{"compound": "N6 Sc5 Y1", "space_group": "P-3m1, No. 164", "method": "r2SCAN meta-GGA", "isotropic shear modulus μ (Hill approximation) [GPa]": 156.5, "Young's modulus E in the Hill approximation [GPa]": 373.5, "C11 [GPa]": 412.9, "C12 [GPa]": 101.0, "C13 [GPa]": 92.29}
{"compound": "Cd3 Hg1 S3 Se1", "space_group": "P3m1, No. 156", "method": "PET-OMAD-S+D3(BJ) (machine-learned potential)", "isotropic shear modulus μ (Hill approximation) [GPa]": 13.79, "Young's modulus E in the Hill approximation [GPa]": 38.55, "C11 [GPa]": 82.23, "C12 [GPa]": 57.29, "C13 [GPa]": 47.40, "C33 [GPa]": 95.16}
{"compound": "Ba1 Mg1 Pt4", "space_group": "F-43m, No. 216", "method": "PET-OMat-S (machine-learned potential)", "isotropic shear modulus μ (Hill approximation) [GPa]": 15.56, "Young's modulus E in the Hill approximation [GPa]": 44.76, "C11 [GPa]": 159.5, "C12 [GPa]": 100.9, "C44 [GPa]": 9.90, "Poisson's ratio νH in the Hill approximation": 0.438}
{"compound": "Ag1 As1 Y1", "space_group": "P6₃/mmc, No. 194", "method": "PET-OMAD-S (machine-learned potential)", "isotropic shear modulus μ (Hill approximation) [GPa]": 28.13, "Young's modulus E in the Hill approximation [GPa]": 75.89, "Poisson's ratio νH in the Hill approximation": 0.349, "vL (polycrystal) [km s⁻¹]": 4.062, "polycrystalline transverse sound velocity [km s⁻¹]": 1.956, "θD^el [K]": 239.4}
{"compound": "Ir3 Rh3 V2", "space_group": "P-6m2, No. 187", "method": "PET-MAD-S 1.6 (machine-learned potential)", "isotropic shear modulus μ (Hill approximation) [GPa]": 155.7, "Young's modulus E in the Hill approximation [GPa]": 390.0, "C11 [GPa]": 485.4, "C12 [GPa]": 139.5, "C13 [GPa]": 146.4, "C33 [GPa]": 530.4}
{"compound": "Co4Sb4TeSe3", "space_group": "R3", "method": "PET-OMat-S (machine-learned potential)", "isotropic shear modulus μ (Hill approximation) [GPa]": 66.37, "Young's modulus E in the Hill approximation [GPa]": 164.4, "C11 [GPa]": 192.7, "C12 [GPa]": 60.09, "C13 [GPa]": 64.11, "C33 [GPa]": 180.5}
{"compound": "Cr1 Rh2", "space_group": "Immm, No. 71", "method": "MACE-MPA-0 (machine-learned potential)", "remark": "not the ground state", "isotropic shear modulus μ (Hill approximation) [GPa]": 123.1, "Young's modulus E in the Hill approximation [GPa]": 313.0, "Poisson's ratio νH in the Hill approximation": 0.271, "vL (polycrystal) [km s⁻¹]": 6.087, "polycrystalline transverse sound velocity [km s⁻¹]": 3.409, "θD^el [K]": 474.8}
{"compound": "sodium metathioantimonite", "space_group": "R3m, No. 160", "method": "PET-OMAD-S (machine-learned potential)", "isotropic shear modulus μ (Hill approximation) [GPa]": 19.04, "Young's modulus E in the Hill approximation [GPa]": 49.75, "C11 [GPa]": 84.41, "C12 [GPa]": 28.69, "C13 [GPa]": 20.79, "C33 [GPa]": 77.50}
{"compound": "As1 Bi2 Ga4 Sb1", "space_group": "P3m1, No. 156", "method": "MACE-MPA-0 (machine-learned potential)", "isotropic shear modulus μ (Hill approximation) [GPa]": 19.16, "Young's modulus E in the Hill approximation [GPa]": 50.39, "C11 [GPa]": 69.05, "C12 [GPa]": 34.86, "C13 [GPa]": 28.12, "C33 [GPa]": 89.70}
{"compound": "MoPt8", "space_group": "I4/mmm", "method": "EAM (force field)", "isotropic shear modulus μ (Hill approximation) [GPa]": 55.92, "Young's modulus E in the Hill approximation [GPa]": 156.6, "C11 [GPa]": 350.5, "C12 [GPa]": 198.6, "C13 [GPa]": 234.5, "C33 [GPa]": 308.7}
{"compound": "Br2 Cu1 Li4 N1", "space_group": "Immm, No. 71", "method": "DFT (PBEsol)", "isotropic shear modulus μ (Hill approximation) [GPa]": 20.11, "Young's modulus E in the Hill approximation [GPa]": 51.07, "Poisson's ratio νH in the Hill approximation": 0.270, "vL (polycrystal) [km s⁻¹]": 4.422, "polycrystalline transverse sound velocity [km s⁻¹]": 2.482, "θD^el [K]": 320.7}
{"compound": "Ga1 Pd1 Pt2", "space_group": "P4/mmm, No. 123", "method": "PET-OMat-S (machine-learned potential)", "isotropic shear modulus μ (Hill approximation) [GPa]": 46.39, "Young's modulus E in the Hill approximation [GPa]": 128.3, "C11 [GPa]": 258.9, "C12 [GPa]": 127.3, "C13 [GPa]": 162.9, "C33 [GPa]": 214.0}